Simulation summary

r2SCAN, with a whole hole gives NbNOF6 [P-1] (element: O, hole: whole) a first inflection of the O K edge with a whole hole of 535.0 eV, a first peak of the O K edge with a whole hole of 535.4 eV, a cross-section at the first peak of the O K edge with a whole hole of 7.388 Mb and a tallest peak of the O K edge with a whole hole of 535.4 eV.
DFT (r2SCAN) predicts that PbBi4Ta2O11Te [Pmc2_1] has a calculated band gap of 0.71 eV.
DFT (r2SCAN) gives TiSi3C4(11-20) [P3m1] an ionization potential of 5.44 eV.
r2SCAN, from the Fermi surface predicts that Zr3O2 [R-3c] has a mean plasma frequency of 1.63 eV.
a learned potential, on a structure that the potential relaxed and DFT didn't gives ordered Sn0.5Ge0.5Se [P2_13] a volume by a learned potential, on a structure that it relaxed and DFT didn't of 24.35 Å³ per atom, a formation energy by a learned potential, on a structure that it relaxed and DFT didn't of -0.324 eV per atom and an energy above rivals by a learned potential, on a structure that it relaxed and DFT didn't of 58 meV per atom.
Boltzmann equation in PET-MAD, on a structure that the potential relaxed and DFT didn't gives Au3ScO6 [C2/m] (temperature: 300) a mean lattice thermal conductivity at 300 K by the Boltzmann equation in a learned potential of 4.39 W/(m K), a lattice thermal conductivity in its best direction at 300 K by the Boltzmann equation in a learned potential of 6.81 W/(m K), a lattice thermal conductivity in its worst direction at 300 K by the Boltzmann equation in a learned potential of 1.98 W/(m K), a ratio of the best direction's lattice thermal conductivity to the worst's at 300 K by the Boltzmann equation in a learned potential of 3.43, a mean lattice thermal conductivity with one isotope of each element at 300 K by the Boltzmann equation in a learned potential of 4.40 W/(m K) and a mean width of the phonons, as a share of their frequency, at 300 K by the Boltzmann equation in a learned potential of 2.81 %.
DFT (r2SCAN) predicts that Zr2HgZn2 [P4/mbm] has a volume of 18.7 Å³ per atom.
hybrid DFT (HSE06) predicts that CsZnInAs2 [Pnma] (carriers: electrons) has a least vertical distance from the electrons' band to the next, near its edge, in HSE06, up to 5 eV of 0.41 eV.
HSE06+D3 gives CaBiO2Cl [Pnma] a calculated band gap of 4.56 eV.
a model fitted to full electron-phonon transport (PBEsol, on bands fitted to HSE06's, with spin-orbit coupling) gives wurtzite GaN [P63mc] (carriers: holes) a best power factor with holes, as a mean over directions, by a model fitted to full matrix elements of 29 μW/(cm K²).
DFT (r2SCAN) predicts that CuBe2GaTe4 [I-4] has an electronic permittivity by r2SCAN of 8.64.
DFT (r2SCAN) gives LiBa2Sr2CeCd4As7 [R3m] a net moment of 0.00 μB per atom.